Computed values

DD-RSH-CAM run on Zn2SiO4-III (Pnma), O vacancy, site 4c at 0.39 0.25 0.86 (remark: further charges may be stable) finished: transition level ε(0/2+) measured from the VBM = 3.98 eV, transition level ε(0/2+) measured down from the CBM = 3.07 eV
r2SCAN with HSE06 band edges run on YAG (yttrium aluminium garnet) (No. 230), Y self-interstitial (Y_i) finished: transition level ε(2+/3+) measured from the VBM = 4.75 eV, transition level ε(2+/3+) measured down from the CBM = 1.50 eV
r2SCAN with HSE06 band edges run on rhombohedral ordered LiTa0.75Nb0.25O3 (No. 146), Ta vacancy (VTa), site 3a at 0 0 0.39 finished: transition level ε(2+/3+) measured from the VBM = 1.39 eV, transition level ε(2+/3+) measured down from the CBM = 3.80 eV, transition level ε(5-/0) measured from the VBM = 2.32 eV, transition level ε(5-/0) measured down from the CBM = 2.87 eV
r2SCAN with HSE06 band edges run on monoclinic Ge(SeO3)2 (No. 14), Ge vacancy (VGe) finished: transition level ε(0/+) measured from the VBM = 1.39 eV, donor ionization energy (0/+) = 4.44 eV, transition level ε(2-/0) measured from the VBM = 2.47 eV, transition level ε(2-/0) measured down from the CBM = 3.36 eV, transition level ε(4-/3-) measured from the VBM = 3.81 eV, transition level ε(4-/3-) measured down from the CBM = 2.02 eV